With r2SCAN, we obtain for monoclinic ordered Cs0.5K0.5TiO6I (space group C2) an energy of mixing ΔE_mix (reference states: CsTiO6I and KTiO6I, both in space group P312) of 10.59 meV atom⁻¹.